First-principles data

With GFN1-xTB (tight binding), we obtain for 2H-AlP a total energy per atom referenced to the zinc-blende (B3) structure of 4.42 meV per atom. Calculations on wurtzite GaAs with AM05 (remark: doubtful: it includes the strain energy of another functional's geometry) yield a total energy per atom referenced to the zinc-blende (B3) structure of 10.81 meV per atom. Calculations on BAs in P63/mmc with DFT-PBEsol (remark: doubtful: it includes the strain energy of another functional's geometry) yield a total energy per atom referenced to the zinc-blende (B3) structure of 950.5 meV per atom. With WC, we obtain for GaP in P6₃/mmc (remark: doubtful: it includes the strain energy of another functional's geometry) a total energy per atom referenced to the zinc-blende (B3) structure of 391.3 meV per atom. Calculations on 2H-SiC in P63mc (started as wurtzite) with DFT-PBEsol yield a total energy per atom referenced to the zinc-blende (B3) structure of 2.01 meV per atom. With AM05, we obtain for AlN in P6̄m2 (remark: doubtful: it includes the strain energy of another functional's geometry) a total energy per atom referenced to the zinc-blende (B3) structure of 734.7 meV per atom. With PBE+D3(BJ), we obtain for wurtzite CdS a total energy per atom referenced to the zinc-blende (B3) structure of -1.02 meV per atom. With DFT (r2SCAN), we obtain for body-centered tetragonal ZnO (remark: doubtful: it includes the strain energy of another functional's geometry) a total energy per atom referenced to the zinc-blende (B3) structure of 22.66 meV per atom. With PET-OMAD-S (machine-learned potential), we obtain for AlSb in P6₃/mmc a total energy per atom referenced to the zinc-blende (B3) structure of 135.7 meV per atom. With DFT-PBEsol, we obtain for rock-salt ZnS in Fm-3m a total energy per atom referenced to the zinc-blende (B3) structure of 271.4 meV per atom. With DFT (LDA), we obtain for BP in Fmm2 (remark: doubtful: it includes the strain energy of another functional's geometry) a total energy per atom referenced to the zinc-blende (B3) structure of 487.9 meV per atom. With r²SCAN+D3(BJ), we obtain for NaCl-type MgTe (initialized in the P3221 phase) (remark: doubtful: it includes the strain energy of another functional's geometry) a total energy per atom referenced to the zinc-blende (B3) structure of 32.76 meV per atom. Calculations on rock-salt AlAs in Fm-3m with GFN1-xTB (tight binding) yield a total energy per atom referenced to the zinc-blende (B3) structure of -83.81 meV per atom. Calculations on GaSb in I4̄m2 with WC (remark: doubtful: it includes the strain energy of another functional's geometry) yield a total energy per atom referenced to the zinc-blende (B3) structure of 130.0 meV per atom.